At the r²SCAN level, a Si dangling bond (backed by three O) with added H near the interface of SiO2 on Si(001) (model 3) (3.6 Å into the a-SiO2 from interface 2) (remark: one site in one model; shallow levels aren't counted; a lower structure may be missing) shows a stable charge across the gap of Si of 0.00 e.